DFT results

With mBEEF, we obtain for Ti-site Al in monoclinic BaSrTiSe₄ [P2₁/m] (1 out of 4) (remark: doubtful: it includes the strain energy of another functional's geometry) a substitutional energy of 1.69 eV. Calculations on Si-site P in trigonal Zr₂TaSiC₄ [P3m1] (1 out of 4) with DFT-HSE06 (remark: doubtful: it includes the strain energy of another functional's geometry) yield a substitutional energy of 1.46 eV. With rVV10, we obtain for Te-site I in tetragonal TaSiTe [P4/nmm] (1 out of 8) a substitutional energy of 0.25 eV. With DFT (LDA), we obtain for Te-site Sb (site 1 of 3) in rhombohedral Zn₇S₄Te₃ [R3m] (1 out of 9) (remark: doubtful: it includes the strain energy of another functional's geometry) a substitutional energy of 1.17 eV.